When an In atom (with a share of the trapped electrons; neighbours O at 2.21, 2.25, 2.25 and 2.35 Å; nearest metal In at 2.86 Å; 1.75 Å from the defect) at an O vacancy (charge 0; the missing O was bonded to 2 In and 1 Zn; nearest metals In at 1.8 Å, Zn at 2.0 Å, In at 2.1 Å, In at 3.5 Å and Ga at 3.5 Å) in non-crystalline In–Ga–Zn oxide with [In]:[Ga]:[Zn] = 4:2:3 is calculated with r2SCAN ΔSCF (remark: not checked against measurements; a learned potential made the glass), the In 3d core-level shift (CLS) from the mean In binding energy in the pristine film is -0.19 eV.